skutterudite GdRu4P12: calculated and measured properties

### Lattice constant a
| source | value | notes |
|---|---|---|
| expt. | 8.037 Å | skutterudite |
| PBE+U | 8.081 Å | calculated |